{"formula": "a-InGaZnO (In:Ga:Zn = 2:2:1)", "case": "O atom (bonded to 1 In and 3 Ga at 1.95 to 2.06 Å), defect-free, quenched sample 5", "xc": "LAK on r²SCAN geometries", "remark": "such values missed their lab check; a learned potential made the glass", "¹⁷O QCC (C_Q) [MHz]": 2.14}
{"formula": "α-Al2O3", "sg": "R-3c", "case": "Cl on O's site next to N on O's site, charge 0", "xc": "DFT-r2SCAN", "Q_O (Bader, single atom at r = 4.8 Å from the defect centre) [e]": -1.67}
{"formula": "bare Pt(111) surface", "case": "reaction aniline → NHPh* + H* (by N-H scission), 1.07 nm² cell, gas at 10 Pa", "xc": "transition-state theory on rev-vdW-DF2//r²SCAN+rVV10", "remark": "this method missed its lab check on sticking probabilities; assumes that the H is carried off; its electronic state is in doubt", "log10 of the site-normalised net rate (s⁻¹) at 150 °C, parallel reactions not considered": 2.2, "log10 of the site-normalised net rate (s⁻¹) at 250 °C, parallel reactions not considered": 3.9, "log10 of the site-normalised net rate (s⁻¹) at 350 °C, parallel reactions not considered": 4.3, "log10 of the site-normalised net rate (s⁻¹) at 450 °C, parallel reactions not considered": 4.3}
{"formula": "4H-SiC(0001), with one H on each top Si atom", "case": "reaction Si-H* + Ru(EtCp)2 → Si-Ru(EtCp)* + EtCpH (Ru(EtCp)2 = bis(ethylcyclopentadienyl)ruthenium), 0.98 nm² cell, gas at 10 Pa", "xc": "transition-state theory on r²SCAN+rVV10", "remark": "this method missed its lab check on sticking probabilities; a lower path may exist; crowded by its periodic images; on the hexagonally stacked one of this polytype's two terraces; the saddle covers only part of the step; the saddle may be that of another motion", "log10 of the site-normalised net rate (s⁻¹) at 150 °C, parallel reactions not considered": -34.3, "log10 of the site-normalised net rate (s⁻¹) at 250 °C, parallel reactions not considered": -27.8, "log10 of the site-normalised net rate (s⁻¹) at 350 °C, parallel reactions not considered": -23.4, "log10 of the site-normalised net rate (s⁻¹) at 450 °C, parallel reactions not considered": -20.1}
{"formula": "lanthanum and tungsten co-doped HfO2, monoclinic P21/c polymorph, 12.5% and 6.25% of cation sites respectively", "case": "stress-free, one quasi-random Hf26La4W2O64 cell", "xc": "DFT-PBEsol", "remark": "not checked against measurements; the monoclinic phase is strongly distorted", "theoretical E_gap (counting any defect levels) [eV]": 2.8}
{"formula": "low-density a-InGaZnO4 model with ρ = 4.75 g·cm⁻³", "case": "O atom (bonded to 1 In, 1 Ga and 2 Zn; 3.29 Å from the defect) at an O vacancy holding one H (charge +1; as H on metal; the missing O was bonded to 1 In, 2 Ga and 1 Zn; nearest metals Ga at 1.9 Å, Ga at 2.2 Å, In at 2.3 Å, Zn at 2.5 Å and Ga at 3.0 Å)", "xc": "HSE06 on r²SCAN geometries", "remark": "such values missed their lab check; a learned potential made the glass", "¹⁷O QCC (C_Q) [MHz]": 2.60}
{"formula": "Si(100)(2×1) with two Cl atoms per dimer (one on each Si)", "case": "etch step (*Si)2(*SiCl)Si• + NF3(g) → (*Si)2(*SiCl)SiF + NF2(g) (the dangling bond taking F from NF3), 1.18 nm² cell", "xc": "rev-vdW-DF2//r²SCAN+rVV10", "remark": "r2SCAN+rVV10 missed its lab check on barriers; semilocal DFT tends to lower or remove radicals' barriers", "ΔE‡ relative to the adsorbed reactants [eV]": 0.03, "ΔE‡ measured from the separated reactants [eV]": -0.13, "energy barrier for the back reaction from the adsorbed product complex [eV]": 2.94, "effective activation energy Ea,eff (largest rise from any state to any subsequent state, desorption included) [eV]": 0.12}
{"formula": "aqueous-phase reaction of H2O with Si(OH)2F-SiH3 (Si cluster model) that breaks the Si-Si bond", "case": "3 further explicit waters, in pure water, associative path", "xc": "r²SCAN-D4/SMD//B3LYP-D4", "remark": "this method missed its lab check", "relative Gibbs energy of the pre-reactive complex (25 °C, separated reactants as zero) [kJ mol⁻¹]": 2.1, "G_rel of the Si–O bond-forming, H-transfer transition state TS1 (25 °C, zero at separated reactants) [kJ mol⁻¹]": 42.6, "G_rel of the intermediate (adduct, 25 °C, separated reactants as reference) [kJ mol⁻¹]": 38.3, "free energy of the second transition state (Si–Si bond breaking, 3 hydrogen transfers) with respect to the isolated reactants at 25 °C [kJ mol⁻¹]": 76.4, "ΔGPC relative to isolated reactants (T = 25 °C) [kJ mol⁻¹]": -104.5}
{"formula": "bare β-Ga2O3(010)", "case": "surface Ga atom (bonded to 3 O, and to O of the adsorbate; 0.2 Å below the adsorbate-free surface's top heavy atom) beside reacted acetylacetone (enol) (split into C5H7O2 (on Ga) and H (on O)), coverage 0.73 per nm²", "xc": "r²SCAN ΔSCF on r²SCAN+rVV10 geometries", "remark": "its lab check passed, but had no case like this; the surface is metastable, as it has a lower form; its calibration, in a metal, may not carry over; other products may be lower", "Ga 2p3/2 XPS peak position on a binding-energy scale zeroed at the adsorbate-free surface's vacuum level and calibrated with one measured line [eV]": 1122.98}
{"formula": "gas-phase ion-pair formation e⁻ + InEt → In⁺ + C2H5⁻ + e⁻", "xc": "CCSD(T)//ωB97X-D3(BJ)", "remark": "not checked against measurements", "thermochemical onset at 0 K [eV]": 7.93}
{"formula": "wurtzite CoO(0001) with 5.7 bridging OH per nm² (a model of cobalt's native oxide) versus methylated amorphous SiO2 (a model of SiOCH), with 2.8 Si-CH3 and 1.4 OH per nm²", "case": "initial uptake of bis(ethylcyclopentadienyl)ruthenium after the inhibitor butanethiol (100 Pa; a full layer wherever it stays), precursor at 10 Pa", "xc": "transition-state theory on optB88-vdW//r²SCAN+rVV10 (no better than guessing on published processes)", "remark": "r2SCAN+rVV10 missed its lab check on sticking probabilities; first steps on ideal surfaces, not a film's selectivity; one patch of a glass that a learned potential made; the slab may have a lower form; this approach missed its lab check on selectivity; this method nearly closes the oxide's gap; uptake on SiOCH may be too high; uptake on oxidised Co may be too low", "decimal log of the ratio of uptake rates on oxidized Co and on SiOCH at 250 °C": -48.7, "decimal log of the ratio of uptake rates on oxidized Co and on SiOCH at 350 °C": -41.7}
{"formula": "gaseous tris(dimethylamido)aluminium dimer ([Al(NMe2)3]2)", "case": "Al atom (bonded to 4 N; one of 2 alike), isolated molecule", "xc": "PBEsol ΔSCF on r²SCAN+rVV10 geometries", "remark": "its lab check passed, but lacked some of these elements", "Al 2p3/2 chemical shift referenced to the aluminum atom bonded to 3 Cl in the free AlCl3 molecule [eV]": -4.19}